Computed values

Calculations on the gas-phase dissociative electron attachment e⁻ + Hf(MeCp)2 → Hf(MeCp)⁻ + MeCp with r²SCAN-D4//ωB97X-D3(BJ) (remark: not checked against measurements; a ground state's spin is unsure) yield a thermochemical threshold energy at 0 K of 4.02 eV.
Calculations on the Fe interstitial (Fe_{i}) in 4H-CSi (space group P6_3mc) (total spin moment of 1 μB in the -1 charge state and 0 μB in the -2 charge state) with HISS (remark: such barriers missed their lab check, and real ones can be far lower) yield a classical capture barrier from the configuration-coordinate curves (electron capture at charge -1) of 0.03 eV and a Marcus capture barrier (electron capture at charge -1) of 0.03 eV.